First-principles data

CoLa2B10 (Pbam, No. 55) / DFT-r2SCAN / C11 394 GPa / C12 114 GPa / C13 51.5 GPa / C22 399 GPa / C23 49.6 GPa / C33 480 GPa
La2Ga3Ge (Pmm2) / DFT-r2SCAN / C44 58.2 GPa / C55 65.8 GPa / C66 62.2 GPa
CrLaOS2 (Pnma, No. 62) / DFT-r2SCAN / C44 44.6 GPa / C55 41.4 GPa / C66 57.3 GPa
IrBaAs2 (Cmcm, No. 63) / DFT-r2SCAN / C44 -0.1 GPa / C55 46.7 GPa / C66 42.3 GPa